Simulation summary

formula & symmetry & system & theory & result \\
\hline
B2 C18 F12 O4 & P2$_{1}$/c & Co$_\text{i}$ & the study of a defect (r²SCAN+rVV10, against HSE06's band edges) & energy of formation of the defect with the Fermi energy at the gap centre, in the growth limit that favours it 3.76 eV; formation energy of the interstitial with the Fermi level at midgap, referenced to the pure element 1.97 eV \\
MgO (magnesium monoxide) & - & Tl$_\text{Mg}$ & the study of a defect (r²SCAN, against HSE06's band edges) & energy of formation of the defect with the Fermi energy at the gap centre, in the growth limit that favours it 2.64 eV \\